{"formula": "adsorbed C2H5 on hydroxylated alpha-Al2O3(0001), 15.3 bridging OH/nm²", "case": "molecular adsorption, coverage 0.73 nm⁻²", "xc": "r2SCAN+rVV10", "deformation energy of the surface [eV]": 0.01, "deformation energy of the adsorbate [eV]": 0.00, "interaction energy of the deformed adsorbate and surface [eV]": -0.31, "nonlocal dispersion term of the adsorption energy [eV]": -0.15}
{"formula": "aqueous Ge(GeH3)(OH)2–H + H2O reaction (Ge–H cleavage, germanium cluster model)", "case": "associative route in pure H₂O, 3 explicit waters in addition to the reactants", "xc": "ωB97M-V/C-PCM//B3LYP-D4", "remark": "this method missed its lab check; in ωB97M-V/SMD it lies below a neighboring minimum, so is no barrier from that side", "Gibbs energy of the first transition state relative to the separated reactants (Ge-O forms and 2 H transfers, 25 °C) [kJ/mol]": 96.9}
{"formula": "hexagonal cobalt", "sg": "P6_3/mmc", "case": "interstitial H (H_i), ferromagnetic, p(H2) = 1 bar, assuming no compound formation", "xc": "RPBE", "log10 of the solubility in H atoms per host atom (100 °C)": -6.2, "log10 of the solubility in H atoms per host atom (400 °C)": -4.9, "log10 of the solubility in H atoms per host atom (800 °C)": -4.3}
{"formula": "hydroxylated monoclinic ZrO2(-111), with 4.5 bridging OH per nm², after replacing 1.5 OH per nm² by Br", "case": "cell area 1.33 nm²", "xc": "RPBE//r2SCAN+rVV10", "shift of the vacuum level from the unmodified surface (against the potential deep in the slab) [eV]": 0.73}
{"formula": "gaseous NbH(NMe2)4", "xc": "PBE0-D3(BJ)", "Nb-H distance (centre to ligand) [Å]": 1.747, "Nb-N distance (centre to ligand) [Å]": 1.996, "intrinsic atomic orbital charge on the central Nb [e]": 1.33, "Bader charge on the central Nb [e]": 2.38}
{"formula": "single Cr atom on free-standing monolayer 1H-MoSe2 with a V_MoSe3 vacancy complex (one Mo and three neighbouring Se, cut from the upper face)", "case": "as-landed position, atom supplied from below", "xc": "r2SCAN+rVV10", "remark": "this method missed its lab check", "height above the sheet's mid-plane [Å]": -0.38}
{"formula": "gas-phase reaction BCl2(OMe) → BHCl2 + HCHO", "xc": "transition-state theory on r2SCAN-D4//PBE0-D3(BJ)", "remark": "not checked against measurements", "log10 of the high-pressure rate constant in s⁻¹ (200 °C)": -17.2, "log10 of the high-pressure rate constant in s⁻¹ (300 °C)": -11.9, "log10 of the high-pressure rate constant in s⁻¹ (400 °C)": -8.1}
{"formula": "gaseous ZrCl3(OAc)⁺", "case": "doublet, cation of: (acetato)trichlorozirconium", "xc": "ωB97X-D3(BJ)", "highest Hirshfeld spin population on one Cl atom": 0.50, "Hirshfeld spin population on the acetato ligand": 0.00}
{"formula": "pristine β-Si3N4(0001)", "case": "O atom (in OH; bonded to H, and to Si of the surface; donating an H bond to N) of reacted acetic acid (split into C2H3O (on N and Si) and OH (on Si)), adsorbed at an areal density of 0.67/nm²", "xc": "HSE06 ΔSCF on r2SCAN+rVV10 geometries", "remark": "its lab check passed, but had no case like this; the surface is metastable, as it has a lower form; other products may be lower", "core-level O 1s binding energy (from the vacuum level of the adsorbate-free surface, calibrated to one measured line) [eV]": 537.31}
{"formula": "wurtzite gallium nitride", "sg": "P6_3mc", "case": "antisite Ga on the N sublattice (Ga_N), charge q = 0, electron spin 1, symmetry ≈ C_3v", "xc": "r2SCAN on HSE06 geometries", "net spin on all the Ga atoms [electrons]": 1.30, "net spin on all the N atoms [electrons]": 0.70}
{"formula": "substitutional In impurity at a lattice site 1.8 Å beneath the (100) surface of Ir", "xc": "r2SCAN+rVV10 on rescaled rev-vdW-DF2 geometries", "remark": "the same calculation in rev-vdW-DF2 missed its lab check on pure metals; the real surface reconstructs, unlike this one", "substitution energy (In taken from gaseous InH3 minus 3/2 H2, Ir returned to solid Ir) [eV]": -1.49, "segregation energy (from the like site 3.8 Å deep, negative if this site is favored) [eV]": 0.14}
{"formula": "single Nb adatom on a free-standing pristine 1T-SnS2 monolayer", "xc": "RPBE on r2SCAN+rVV10 geometries", "remark": "the same calculation in r2SCAN+rVV10 missed its lab check; may not be converged", "binding energy (at its deepest site, against the free atom, positive if bound) [eV]": 7.40, "energy relative to the free atom (at the transition state for passing through) [eV]": -3.70}
{"formula": "5-layer stack of WSe2 in AbA BaB CbC BcB CbC stacking", "case": "site letters run upward through the stack, cations lowercase and anions uppercase", "xc": "optB86b-vdW", "remark": "not checked against measurements", "lattice constant (fixed at the lone layer's) [Å]": 3.297, "interlayer binding energy (per interface) [meV/Å²]": 25.28, "electrostatic potential step (vacuum above minus below) [mV]": 50.7, "out-of-plane 2D polarization (positive upward) [pC/m]": 0.449}
{"formula": "Ru(tmm)(CO)3/purge/O2/purge/H2/purge sequence for thermal ALD of Ru on Ru(10-15)", "case": "doses: 10 Pa for 2 s then 100 Pa for 10 s then 100 Pa for 10 s, with 5 s purges, tmm: trimethylenemethane", "xc": "a mean-field microkinetic model on r2SCAN+rVV10//rev-vdW-DF2 (worse than guessing on published processes)", "remark": "this model missed its lab check; every site acts as a step edge in the model; the precursor already loosens a ligand as it lands; the model has no sink for the precursor's carbon, so any that stays limits growth; no sign that the precursor is stable", "highest temperature of the ALD window (scanned from 50 to 400 °C) [°C]": 400}
{"formula": "the reaction Al(acac)(CH3)* → Al(acac)* + CH3* on Mo(110)", "case": "acac: acetylacetonate", "xc": "harmonic transition-state theory on optB88-vdW//rev-vdW-DF2", "remark": "the same calculation in rev-vdW-DF2 missed its lab check on barriers", "log10 of the forward rate constant in s⁻¹ (200 °C)": 1.2, "log10 of the forward rate constant in s⁻¹ (300 °C)": 3.1, "log10 of the forward rate constant in s⁻¹ (400 °C)": 4.5, "log10 of the backward rate constant in s⁻¹ (300 °C, per site at unit coverages)": 5.2}
{"formula": "dangling bond of Si3≡Si• type near the Si(001)/Si2N2O interface", "case": "1.0 Å into the Si from interface 2, total charge 0, reaction: Si• + HF → Si-F + H", "xc": "LC-ωPBE", "remark": "one path at one site in one model; a route with other bond changes is lower; the released atom ends up bonded, not free; an end point may not be fully relaxed; not checked against measurements", "forward barrier [eV]": 1.19, "reverse barrier [eV]": 1.77}